First-principles data

* Cu2CdSiTe2Se2 in Fmm2, positive charge carriers (holes): HSE06 with spin–orbit coupling Seebeck coefficient at 600 K and a carrier concentration of 1e+18 cm⁻³ 557 μV K⁻¹, Seebeck coefficient at 600 K and a carrier concentration of 1e+19 cm⁻³ 364 μV K⁻¹, Seebeck coefficient at 600 K and a carrier concentration of 1e+20 cm⁻³ 205 μV K⁻¹, Seebeck coefficient at 600 K and a carrier concentration of 1e+21 cm⁻³ 105 μV K⁻¹
* ordered BaSe0.5S0.5 in R-3m, positive charge carriers (holes): HSE06 with spin–orbit coupling Seebeck coefficient at 600 K and a carrier concentration of 1e+18 cm⁻³ 676 μV K⁻¹, Seebeck coefficient at 600 K and a carrier concentration of 1e+19 cm⁻³ 479 μV K⁻¹, Seebeck coefficient at 600 K and a carrier concentration of 1e+20 cm⁻³ 292 μV K⁻¹, Seebeck coefficient at 600 K and a carrier concentration of 1e+21 cm⁻³ 145 μV K⁻¹
* Pb2VO2F5 in P-1, mobile electrons: HSE06 with spin–orbit coupling Seebeck coefficient at 600 K and a carrier concentration of 1e+18 cm⁻³ -745 μV K⁻¹, Seebeck coefficient at 600 K and a carrier concentration of 1e+19 cm⁻³ -547 μV K⁻¹, Seebeck coefficient at 600 K and a carrier concentration of 1e+20 cm⁻³ -348 μV K⁻¹, Seebeck coefficient at 600 K and a carrier concentration of 1e+21 cm⁻³ -151 μV K⁻¹
* In3SbS6 in P2_1/m, positive charge carriers (holes): HSE06 with spin–orbit coupling Seebeck coefficient at 600 K and a carrier concentration of 1e+18 cm⁻³ 704 μV K⁻¹, Seebeck coefficient at 600 K and a carrier concentration of 1e+19 cm⁻³ 506 μV K⁻¹, Seebeck coefficient at 600 K and a carrier concentration of 1e+20 cm⁻³ 309 μV K⁻¹, Seebeck coefficient at 600 K and a carrier concentration of 1e+21 cm⁻³ 125 μV K⁻¹